DFT results

| Compound | Space group | System | Functional | Remark | Result |
|---|---|---|---|---|---|
| gas-phase reaction IrCp(CO)(PH3) → IrCp(CO) + PH3 | - | - | PBE0-D3(BJ) | - | Ir-P distance to the leaving ligand in the reactant 2.200 Å; total Wiberg-Mayer bond order to the leaving ligand 0.77; relaxed force constant of the bond that breaks 281 N/m; Bader charge on the leaving ligand in the reactant 0.26 e; electronic dissociation energy to unrelaxed fragments 276 kJ/mol |
| amorphous HfO2 with 6.7 OH per nm² | - | reaction EtOH → OEt* + H* (by O-H scission; EtOH = ethanol), 1.19 nm² cell, gas at 10 Pa | transition-state theory on rev-vdW-DF2//r²SCAN+rVV10 | this method missed its lab check on sticking probabilities; one patch of a glass that a learned potential made; with estimated vibrations | log10 of the rate constant of the reaction from the adsorbed state in s⁻¹ (250 °C) 8.8 |
| gas-phase reaction cyclo[CH2CH2CH2CHCH] → CpH + H2 | - | - | ωB97M-V//PBE0-D3(BJ) | this method missed its lab check on main-group barriers | activation enthalpy at 298 K (one step) 244.0 kJ/mol |
| gaseous TaF4(NH2) | - | name: amidotetrafluorotantalum | ωB97X-D3(BJ) | - | shortest Ta-F distance (center to ligand) 1.869 Å; longest Ta-F distance (center to ligand) 1.885 Å; Ta-N distance 1.951 Å; smallest F-Ta-F angle 91 degrees; largest F-Ta-F angle 174 degrees; smallest F-Ta-N angle 87 degrees |
| isolated neutral Fe–Fe atom pair | - | lowest-lying state found, measured from the free-atom dissociation limit | scalar-relativistic r²SCAN | not checked against measurements | interaction energy (1.2 Å apart) 16.92 eV; interaction energy (1.3 Å apart) 9.499 eV; interaction energy (1.4 Å apart) 4.858 eV; interaction energy (1.5 Å apart) 2.161 eV; interaction energy (1.6 Å apart) 0.743 eV; interaction energy (1.8 Å apart) -0.991 eV |
| ceria (CeO2) | Fm-3m, #225 | Ba at the Ce position | r2SCAN | - | distance from the Ba atom to its nearest neighbour, O (charge +2) 2.56 Å; displacement of the Ba atom from the lattice site (charge +2) 0.09 Å; distance from the Ba atom to its nearest neighbour, O (charge 0) 2.54 Å; displacement of the Ba atom from the lattice site (charge 0) 0.14 Å |
| perovskite LaPdO3 | - | relaxed using the r2SCAN functional, c the shortest axis and b the longest | LAK | - | ballistic conductance per area (across the (001) plane) 0.484 ×10¹⁵ S/m²; ballistic conductance per area (across the (100) plane) 0.515 ×10¹⁵ S/m²; ballistic conductance per area (across the (010) plane) 0.227 ×10¹⁵ S/m²; ballistic conductance per area (across the (110) plane) 0.428 ×10¹⁵ S/m²; ballistic conductance per area (across the (101) plane) 0.425 ×10¹⁵ S/m²; ballistic conductance per area (across the (011) plane) 0.408 ×10¹⁵ S/m² |
| amorphous SiO2 with 4.1 × 10¹⁴ Si-CH3 groups/cm² | - | etch step (*O)2Si(CH3)2 + HF(g) + H2O(g) → (*O)SiF(CH3)2 + *OH + H2O(g) (HF breaking the Si-O back bond, with H2O as the proton's relay), attack on the 1.65 Å bond of the Si with pre-reaction bonds to O (1.64, 1.65 Å) and C (1.84, 1.85 Å), in a cell of 1.45 nm² | r²SCAN+rVV10 | one patch of a glass that a learned potential made; one site of one small amorphous model | zero-point correction to the transition-state energy (relative to the separated reactants) 0.12 eV |
| Cu(111) (clean surface) | - | trimethylaluminium adsorbed on a full inhibitor layer of butanethiol (bound by BuSH → C4H9S* + ½ H2; 6.1 per nm²), 1.48 nm² of surface per supercell | r²SCAN+rVV10 | not checked against measurements | molecular adsorption energy (negative if bound) -0.31 eV |
| one Pd atom on free-standing monolayer 1H-WSe2 with a vacancy of one W and all its six Se neighbours | - | - | HSE06+rVV10 on r²SCAN+rVV10 geometries | not checked against measurements; the empty opening is metastable; leaving the opening costs more | barrier to pass through the sheet from where it lands 0.04 eV; barrier to pass through the sheet from its deepest site 0.05 eV |
| gas-phase dissociative ionization e⁻ + OsMe3 → OsMe2 + CH3⁺ + 2 e⁻ | - | - | B2GP-PLYP-D3(BJ)//ωB97X-D3(BJ) | not checked against measurements | thermochemical threshold energy at 0 K 12.39 eV |
| the gas-phase reaction WO2HI → WO2 + HI | - | - | PBE0-D3(BJ) | - | magnitude of the transition state's imaginary frequency 604 cm-1; W-H distance in the transition state (breaking bond) 2.863 Å; W-I distance in the transition state (breaking bond) 2.883 Å; I-H distance in the transition state (forming bond) 1.643 Å |
| reaction Ru(Me-amd)2(CO)2* → Ru(Me-amd)(CO)2* + Me-amd* on Ru(10-15) | - | Me-amd: N,N'-dimethylacetamidinate | harmonic transition-state theory on rev-vdW-DF2 | this method missed its lab check on barriers | log10 of the forward rate constant in s⁻¹ (200 °C) 11.5; log10 of the forward rate constant in s⁻¹ (300 °C) 11.8; log10 of the forward rate constant in s⁻¹ (400 °C) 12.0; log10 of the backward rate constant in s⁻¹ (300 °C, per site at unit coverages) -4.9; log10 of the reaction probability per collision from the gas (300 °C) 0.0 |
| gaseous FeCp(CO)2⁺ | - | triplet, cation of: dicarbonyl(cyclopentadienyl)iron | r²SCAN-D4//ωB97X-D3(BJ) | the singlet is spin-contaminated, so the true gap may differ much | electronic energy of the singlet relative to the triplet 0.11 eV |
| the gas-phase protolysis Cu(acac)2 + HCOOH → Cu(HCOO)(acac) + Hacac | - | Hacac: acetylacetone (enol), acac: acetylacetonate | transition-state theory with Eckart tunneling on PW6B95-D3(BJ)//ωB97X-D3(BJ) | the same calculation in ωB97M-V missed its lab check on rates; overstated, as the saddle lies below the reactants | log10 of the rate constant in cm³ molecule⁻¹ s⁻¹ (100 °C, high-pressure limit) -15.2; log10 of the rate constant in cm³ molecule⁻¹ s⁻¹ (200 °C, high-pressure limit) -15.1; log10 of the rate constant in cm³ molecule⁻¹ s⁻¹ (300 °C, high-pressure limit) -15.0; log10 of the rate constant in cm³ molecule⁻¹ s⁻¹ (400 °C, high-pressure limit) -14.9 |
| anatase TiO2 with 4 Al for Ti and 2 O vacancies in 16 formula units | - | lowest arrangement found, stress-free, space group P-1 | PBEsol | not checked against measurements; a lower form of the anatase cell exists | lowest zone-center optical phonon (46-atom cell, no LO-TO splitting) 81 cm-1; highest zone-center optical phonon (46-atom cell, no LO-TO splitting) 949 cm-1 |